Si at the Al site in the (111)-oriented Al3Sc/TiN coincidence-lattice interface with Ti-terminated TiN, one solute atom per 0.87 nm², matched at 1:4 surface cells, rotated by 0°, TiN strained by -3.4% and -3.4%
functional: DFT-r2SCAN
remark: this method missed its lab check; an idealized interface, with no sites tried inside the TiN; the conductor would break within itself first
free-surface minus interface segregation energy per solute atom (Rice-Wang, negative = embrittling), with the solute on the Al3Sc fracture surface: -0.19 eV
ΔW_sep (solute on the Al3Sc fracture surface): -0.04 J/m2